[DFT-PBE] rubidium sulfide (Rb2S3) (space group Cmc2_1, no. 36), (100) facet, film 3.8 angstroms in thickness: surface energy = 0.22 J/m²
[PET-MAD-S 1.6 (machine-learned potential)] hafnium titanium carbide (Hf2TiC3) (space group I4/mmm, no. 139), (110) facet, film 11.3 angstroms in thickness: surface energy = 1.81 J/m²
[r²SCAN+SOC] Ti2SiGe (space group C2/m), (010) surface, 7.3 Å film (remark: doubtful: it includes the strain energy of another functional's geometry): surface energy = 1.69 J/m²
[PET-OMAD-S (machine-learned potential)] (110) GeSe2 surface (space group I-42d, no. 122), film 12.8 angstroms in thickness: surface energy = 0.51 J/m²
[SevenNet-l3i5+D3(BJ) (machine-learned potential)] (100) ordered Ge0.5Si0.5O2 surface (space group Pmn2_1, no. 31), film 8.3 angstroms in thickness: surface energy = 2.33 J/m²
[DFT-PBEsol] Ru-Pt-Ni compound Ru2PtNi (space group P4mm, no. 99), (110) facet, film 5.7 angstroms in thickness (remark: doubtful: it includes the strain energy of another functional's geometry): surface energy = 2.91 J/m²
[WC] (11-20) CuPt-ordered GaP0.5As0.5 surface, film 3.9 angstroms in thickness: surface energy = 0.61 J/m²
[DFT-PBE] (11-20) AlAsGaSb surface (space group P3m1, no. 156), film 8.4 angstroms in thickness: surface energy = 0.44 J/m²
[DFT-PBE] (110) Ge2Si2TiZr surface (space group F222, no. 22), film 4.4 angstroms in thickness: surface energy = 1.15 J/m²
[DFT-PBE] (100) CeOPRu surface (space group P4/nmm, no. 129), film 4.0 angstroms in thickness: surface energy = 1.37 J/m²
[PET-OMAD-S (machine-learned potential)] Cu (space group Fm-3m), (110) surface, 7.5 Å film: surface energy = 1.96 J/m² [experiment: Cu (Fm-3m): mean surface energy 1.7 J/m² (solid-vapor)]
[PET-MAD-S 1.6 (machine-learned potential)] (11-20) C2HfSi surface (space group R3m, no. 160), film 9.9 angstroms in thickness: surface energy = 1.53 J/m²
[DFT (r2SCAN)] Nb3VC2 (space group P3m1), (11-20) surface, 7.7 Å film: surface energy = 3.11 J/m²
[WC] cobalt nickel silicide (CoNiSi4) (space group C2/m, no. 12), (100) facet, film 12.3 angstroms in thickness (remark: doubtful: it includes the strain energy of another functional's geometry): surface energy = 1.50 J/m²
[DFT-PBEsol] (11-20) alpha-Li3N surface, film 12.6 angstroms in thickness: surface energy = 0.90 J/m²
[SCAN] (110) rock-salt ClK surface (space group Fm-3m, no. 225), film 13.5 angstroms in thickness (remark: doubtful: it includes the strain energy of another functional's geometry): surface energy = 0.31 J/m² [experiment: ClK (Fm-3m): surface energy 0.11 J/m² (298 K)]
[DFT (r2SCAN)] PdNi2 (space group P-3m1), (11-20) surface, 6.6 Å film (remark: doubtful: it includes the strain energy of another functional's geometry): surface energy = 1.95 J/m²
[DFT (r2SCAN)] Nb2S5 (space group C2), (100) surface, 11.7 Å film: surface energy = 0.23 J/m²
[DFT-PBEsol] Ir-Cu-Al compound IrCu2Al3 (space group Cmmm, no. 65), (100) facet, film 8.4 angstroms in thickness: surface energy = 1.39 J/m²
[MACE-MPA-0 (machine-learned potential)] Ni-Cu compound Ni2Cu3 (space group I4/mmm, no. 139), (110) facet, film 3.5 angstroms in thickness: surface energy = 1.69 J/m²
[DFT-PBE] Zr2Rh2BiSb (space group R3m), (11-20) surface, 9.0 Å film: surface energy = 1.42 J/m²
[PET-OMat-S (machine-learned potential)] NiPt (space group P-6m2), (11-20) surface, 8.0 Å film: surface energy = 2.22 J/m²
[DFT-PBE] CrCS (space group Pmn21), (100) surface, 4.3 Å film (remark: doubtful: it includes the strain energy of another functional's geometry): surface energy = 0.65 J/m²
[PET-OMAD-S (machine-learned potential)] (010) AsGaIn2P2 surface (space group Imm2, no. 44), film 12.3 angstroms in thickness: surface energy = 0.71 J/m²
[MACE-MPA-0 (machine-learned potential)] CsCNO (space group Pnma), (100) surface, 11.7 Å film: surface energy = 0.19 J/m²
[DFT (LDA)] Rb2CaHfSe4 (space group C2/m), (010) surface, 8.1 Å film (remark: doubtful: it includes the strain energy of another functional's geometry): surface energy = 0.47 J/m²
[DFT-PBE] (010) GeO4Zr surface (space group Cmmm, no. 65), film 13.4 angstroms in thickness (remark: doubtful: it includes the strain energy of another functional's geometry): surface energy = 0.91 J/m²
[r²SCAN+SOC] TaN (space group P63/mmc), (10-10) surface, 5.1 Å film (remark: doubtful: it includes the strain energy of another functional's geometry): surface energy = 2.27 J/m²
[DFT (r2SCAN)] PtGa4 (space group Ccce), (110) surface, 7.6 Å film (remark: doubtful: it includes the strain energy of another functional's geometry): surface energy = 0.77 J/m²
[PET-OMat-S (machine-learned potential)] gold copper oxide (AuCu3O2) (space group R-3m, no. 166), (0001) facet, film 8.7 angstroms in thickness: surface energy = 0.51 J/m²
[DFT (LDA)] (10-10) hexagonal PbPt surface, film 15.2 angstroms in thickness (remark: doubtful: it includes the strain energy of another functional's geometry): surface energy = 0.90 J/m²
[DFT (r2SCAN)] In5AsSb4 (space group I-4m2), (100) surface, 4.7 Å film (remark: doubtful: it includes the strain energy of another functional's geometry): surface energy = 0.38 J/m²